| compound | system | theory | remark | initial-state In 1s binding-energy shift (relative to its element's mean in the defect-free film) [eV] | initial-state In 1s binding-energy shift (relative to the same atom without the defect) [eV] |
|---|---|---|---|---|---|
| a-InGaZnO4 (cooling rate 270 K/ps) | In atom (with a share of the trapped electrons; neighbours O at 2.09, 2.16, 2.18 and 2.19 Å; nearest metal Ga at 2.88 Å; 1.9 Å from the defect) at an O vacancy (charge 0; the missing O was bonded to 2 In, 1 Ga and 1 Zn; nearest metals Ga at 1.6 Å, In at 1.9 Å, Zn at 2.0 Å, In at 2.3 Å and In at 3.6 Å) | DFT-r2SCAN | not checked against measurements; a learned potential made the glass; with the core hole its sign may differ | 0.32 | 0.36 |